Simulation summary

Crystal, Space group, Case, Theory, Volume [Å³/atom]
TaNbC, P3m1, -3% uniaxial strain along [0001], PET-OMAD-S (machine-learned potential), 13.5